the Fe4Ir3 (311) surface [C2/m] was studied in r2SCAN, where its surface energy σ equals 2.31 J/m².

Y7HgZr8N16 [P-1] was studied in PBEsol, where its volume per atom equals 12.9 Å^3/atom.